Simulation summary

| formula | space group | functional | mean atomic volume [Å^3/atom] |
|---|---|---|---|
| rhombohedral Au$_3$Sc$_2$P$_4$ | R$\bar{3}$m | r2SCAN+rVV10 | 20.4 |